With DFT-HSE06, we obtain for Sr₂Bi₂O₇ (#12) a mean Bi-site bond distance (CN = 4) of 1.997 Å.